{"compound": "hydroxylated α-cristobalite SiO2(101) with 4.9 single silanols per nm²", "system": "reaction O-Sb(OEt)2* → O-Sb(OH)(OEt)* + CH2=CH2 (alkene elimination; following O-H* + Sb(OEt)3 → O-Sb(OEt)2* + EtOH; the grafted Sb is bonded to one O of the surface), periodic surface cell, 1.63 nm²", "method": "rev-vdW-DF2//r2SCAN+rVV10", "remark": "not checked against measurements", "energy barrier [eV]": 2.02, "reverse activation barrier measured from the adsorbed final state [eV]": 1.19}